GaN (space group P6_3mc), nitrogen recoil atom, wurtzite phase, primary knock-on atom with 4 Ga nearest neighbors, 192-atom simulation cell, T = 0 K, initial velocity along [0.45 -1 0.55 0.56], 32° from the vector to a nearest neighbor, aimed 1.0 Å wide of the Ga atom 1.6 Å ahead; r²SCAN molecular dynamics (remark: not checked against measurements); threshold displacement energy (for any lasting damage) 15.0 eV; threshold displacement energy (for a Frenkel pair, not necessarily of the struck atom) 15.0 eV
hydroxylated α-cristobalite SiO2(101) (single silanols, 4.9 OH/nm²), band of the symmetric Ru-C stretch of C bonded to O and Ru (one mode per cell) at the reacting site before the step O-Ru(C5H5)(CO)2* + H2O → O-Ru(OH)(CO)2* + CpH (earlier: RuCpEt(CO)2 binds at O-H and loses Et as C2H6), 1.6 nm² per periodic cell; rev-vdW-DF2 (remark: such values missed their lab check in r2SCAN+rVV10; less sure, as it couples to atoms that were held); harmonic wavenumber 481 cm-1
the product complex of the gas-phase protolysis Ni(CH2CHCH2)2 + CH3CH2OH → Ni(CH2CHCH2)(CH3CH2O) + CH3CHCH2, singlet; PBE0-D3(BJ)//ωB97X-D3(BJ) (remark: not checked against measurements); enthalpy at 298 K relative to the separated reactants -8.4 kJ/mol
CoSi2 (space group Fm-3m), free-standing 1.94 nm diameter [110] nanowire, 89 atoms per repeat, as Co30Si59; PBEsol on rescaled r²SCAN geometries (remark: not checked against measurements); excess energy over the bulk crystal (0 K, surplus atoms referred to Co metal) 0.334 eV/atom; excess energy per nominal surface area (0 K, surplus atoms referred to Co metal) 2.08 J/m²
bare Ti(0001), reaction CoCp(CO)2 → Co(C5H5)(CO)* + CO* (dissociative adsorption), 1.19 nm² cell; RPBE//r²SCAN+rVV10 (remark: r2SCAN+rVV10 missed its lab check on barriers; its electronic state is in doubt; r2SCAN+rVV10's magnetism here may be an artefact); transition-state energy (relative to the separated reactants) -4.31 eV; reverse barrier 0.03 eV
the aqueous cleavage of the B-O bond of BF2-OSi(OH)3 (a cluster model of borosilicate glass) by HF with HCl, 3 further explicit waters, etchant at 1 mol/L, its parts already together, associative path; ωB97M-V/SMD//B3LYP-D4 (remark: this method missed its lab check; no saddle was found, so a constrained structure stands in for it); Gibbs energy of the first transition state relative to the separated reactants (B-F forms and H transfer, 25 °C) 16.2 kJ/mol; Gibbs energy of the third transition state relative to the separated reactants (B-O breaks, 25 °C) 33.3 kJ/mol
bare AlN(10-10), N atom (bonded to N and O) of intact adsorbed N2O, coverage 1.08 per nm²; HSE06 ΔSCF on r²SCAN+rVV10 geometries (remark: its lab check passed, but had no case like this; less sure, as electrons probably drifted into a level that the hole pulls down); core-level N 1s binding energy (from the vacuum level of the adsorbate-free surface, calibrated to one measured line) 405.73 eV; core-level N 1s binding-energy shift (relative to the substrate's own line) 4.61 eV
amorphous ternary oxide containing gallium and zinc in a mole ratio of 2 to 1, O atom (bonded to 2 Ga and 1 Zn; 2.94 Å from the defect) at an O vacancy (charge +2; the missing O was bonded to 2 Ga and 2 Zn; nearest metals Ga at 2.2 Å, Zn at 2.4 Å, Ga at 2.4 Å, Zn at 2.7 Å and Zn at 2.8 Å); r²SCAN (remark: such values missed their lab check; a learned potential made the glass); quadrupole coupling C_Q of ¹⁷O -5.59 MHz; field-gradient asymmetry η 0.72
wet-etch cleavage of the Si-C bond of SiF3-CH2OH by F⁻ in water (cluster stand-in for an as-deposited or plasma-exposed low-k film), 3 added explicit waters, c(etchant) = 1 mol/L, along the associative path; ωB97M-V/C-PCM//B3LYP-D4 (remark: this method missed its lab check); Gibbs energy of the reactant complex relative to the separated reactants (25 °C) 25.9 kJ/mol; Gibbs energy of the first intermediate relative to the separated reactants (adduct, 25 °C) -34.9 kJ/mol; Gibbs energy of the second transition state relative to the separated reactants (Si-O forms, 25 °C) -17.0 kJ/mol; Gibbs energy of the second intermediate relative to the separated reactants (adduct, 25 °C) -19.4 kJ/mol; Gibbs energy of the third transition state relative to the separated reactants (Si-C breaks and H transfer, 25 °C) 86.8 kJ/mol; Gibbs energy of the product complex relative to the separated reactants (25 °C) -149.7 kJ/mol
amorphous In-Ga-Zn oxide (In:Ga:Zn = 3:2:1), In atom (bonded to 6 O; 3.67 Å from the defect) at an O vacancy with one H 2.3 Å away (charge -1; as H on metal; the missing O was bonded to 2 In and 2 Ga; the metals nearest to the vacant site are In at 1.8 Å, Ga at 2.2 Å, In at 2.4 Å, Ga at 2.4 Å and In at 2.8 Å); r²SCAN (remark: not checked against measurements; a learned potential made the glass; metals trap two of the electrons, and in HSE06 such forms are almost never as stable as charge +1; without the cell's charged background, about 0.2 eV higher per unit of positive charge; with the core hole its sign may differ); initial-state In 1s binding-energy shift (relative to its element's mean in the defect-free film) -0.18 eV; initial-state In 1s binding-energy shift (relative to the same atom without the defect) -0.17 eV
θ-TaN(0001), with a full layer of NH in the places of the next N, Si atom (in C3H9Si; bonded to 3 C, and to N of the surface) of the adsorbed product of the step N-H* + SiMe3(NMe2) → N-SiMe3* + HNMe2, surface coverage 1.12 nm⁻²; RPBE ΔSCF on r²SCAN+rVV10 geometries (remark: its lab check passed, but had no case like this; an idealized termination; the program warned about the relaxation's electronic state; the slab is probably too thin, so it may be 0.4 eV off; the product may have lower forms; the hole is probably overscreened in this small cell); core-level Si 2p3/2 binding energy (from the Fermi level, calibrated to one measured line) 100.48 eV
zinc-blende GaAs (space group F-43m), interstitial Cr, charge +1, 5 unpaired electrons, no free-carrier scattering, 1e20 defects/cm³; r²SCAN + T-matrix and Boltzmann transport (remark: this method missed its lab check on dopants that give free carriers; the defect's scattering is probably a little low; leaves out scattering by the defect's spin or reorientation); mean phonon-defect scattering rate (0.5 THz) 0.032 ns⁻¹; mean phonon-defect scattering rate (1 THz) 0.91 ns⁻¹; mean phonon-defect scattering rate (1.5 THz) 18 ns⁻¹; mean phonon-defect scattering rate (2 THz) 79 ns⁻¹; mean phonon-defect scattering rate (3 THz) 35 ns⁻¹; mean phonon-defect scattering rate (4 THz) 110 ns⁻¹
gas-phase ligand exchange Sc(Me-amd)Cp2 + AlCl3 → ScCp2Cl + Al(Me-amd)Cl2, Me-amd: N,N'-dimethylacetamidinate; PBE0-D3(BJ)//ωB97X-D3(BJ) (remark: not checked against measurements); reaction enthalpy at 298 K -91.3 kJ/mol
hexagonal La2O3 (space group P-3m1), Ti on La's site, charge 0, spin 1/2, about Cs symmetry; PBEsol on HSE06 geometries; net spin on all the La atoms 0.10 electrons; net spin on all the O atoms 0.14 electrons; net spin on all the Ti atoms 0.76 electrons
initially bare TiN(100), after adding 8.4 O per nm², one impact of a neutral 25 eV Ar atom, incident along the normal, aimed at a point 0.1 Å from the highest Ti atom, on a line that passes 0.10 Å from Ti at the top and 1.90 Å from O 0.2 Å above the top, slab at 0 K, at the moment of the greatest force on the projectile; RPBE on r²SCAN geometries (remark: not checked against measurements; one trajectory, not a mean); potential energy (relative to the slab at rest and the projectile far away) 15.99 eV
pristine α-Al2O3(0001), ordered monolayer of the carboxylic acid C8H8O2 (R-COOH → RCOO* + H*, R = benzyl, H* on a surface anion), molecules packed at 2.56 per nm², 1 to a cell; BEEF-vdW on rev-vdW-DF2 geometries (remark: this kind of calculation missed its lab check; such changes were mostly too negative); change in work function on coating (the step in the vacuum level, with no band bending) -1.39 eV
a-Ga2O3, O atom (bonded to 3 Ga at 1.85 to 1.91 Å) (the higher in coupling of 2 such), defect-free, melt-quenched sample 6; LAK on r²SCAN geometries (remark: such values missed their lab check; a learned potential made the glass); quadrupole coupling C_Q of ¹⁷O 6.19 MHz
amorphous In-Ga oxide (In:Ga = 1:1), O atom (neighbours Ga at 1.87 Å (which has 4 O), In at 2.22 Å (6 O), In at 2.23 Å (5 O), In at 2.45 Å (6 O)), defect-free, quenched sample 5, 1 eV broadening, energy scale calibrated to ZnO's measured peak; r²SCAN with a full core hole (remark: such values missed their lab check; a learned potential made the glass); onset of the O K-edge absorption (where the cross-section reaches 0.25 Mb) 531.93 eV; centroid of the O K-edge absorption (over 528 to 548 eV) 538.48 eV; peak energy of the O K-edge absorption (1st of 4 peaks) 533.6 eV; peak energy of the O K-edge absorption (2nd of 4 peaks) 535.9 eV; peak energy of the O K-edge absorption (3rd of 4 peaks) 537.7 eV; peak energy of the O K-edge absorption (4th of 4 peaks) 547.4 eV
O diffusion along the coincidence interface of Mo(110) with N-terminated WC-type TaN(0001), matched at 15:14 surface cells, rotated by 0.4°, TaN strained by 1.4% and -0.7%; r²SCAN (remark: this method missed its lab check; an idealized interface; metastable, as the host can rebuild around the defect; the path in the bulk is nearly flat, and its top is unsure); activation energy in the easiest direction minus the bulk's 1.90 eV; activation energy in the easiest direction minus the bulk's, plus the segregation energy -0.49 eV
the reaction Al(CH3)2Cl* → Al(CH3)Cl* + CH3* on Al-terminated RuAl(100) precovered with 2.5 Me-amd per nm², 1.61 nm² cell, Me-amd: N,N'-dimethylacetamidinate; harmonic transition-state theory on rev-vdW-DF2 (remark: this method missed its lab check on clean surfaces' barriers; the layer rearranges into a higher form than its reference, and a lower one may exist; may be too fast, as any rise to the separated fragments isn't counted); log10 of the forward rate constant in s⁻¹ (200 °C) 3.9; log10 of the forward rate constant in s⁻¹ (300 °C) 5.5; log10 of the forward rate constant in s⁻¹ (400 °C) 6.6
AlSb (F-43m) with Si on 6.25% of the Al sites (1.1×10²¹ cm⁻³), periodic array of neutral dopants, at the undoped r2SCAN+rVV10 lattice, no spin-orbit coupling; TASK on r²SCAN geometries (remark: not checked against measurements; one dopant per cell can't show mixed charge states); number of free carriers per dopant in the host's bands 0.00
amorphous 2:1:3 indium-gallium-zinc oxide, Zn atom (bonded to 4 O; 2.42 Å from the defect) at an O vacancy (charge +2; the missing O was bonded to 2 Ga and 2 Zn; nearest metals Ga at 2.1 Å, Zn at 2.2 Å, Zn at 2.4 Å, Ga at 2.4 Å and Zn at 3.2 Å); r²SCAN (remark: not checked against measurements; a learned potential made the glass; without the cell's charged background, about 0.2 eV higher per unit of positive charge; with the core hole its sign may differ); initial-state Zn 1s binding-energy shift (relative to its element's mean in the defect-free film) -0.04 eV; initial-state Zn 1s binding-energy shift (relative to the same atom without the defect) 0.62 eV
gaseous WO2S, name: dioxosulfidotungsten; binary-encounter-Bethe (BEB) theory on G0W0 levels//ωB97X-D3(BJ) (remark: not checked against measurements); electron-impact ionization rate coefficient (Maxwellian electrons, kT = 2 eV) 3.2e-16 m³/s; electron-impact ionization rate coefficient (Maxwellian electrons, kT = 3 eV) 2.7e-15 m³/s; electron-impact ionization rate coefficient (Maxwellian electrons, kT = 5 eV) 1.7e-14 m³/s; electron-impact ionization rate coefficient (Maxwellian electrons, kT = 10 eV) 8.5e-14 m³/s
GaSb (space group F-43m), uniaxial deformation normal to the (110) planes, Poisson effect suppressed; r²SCAN; stiffness of the softest long-wavelength acoustic wave (at 21% tensile strain) 7.7 GPa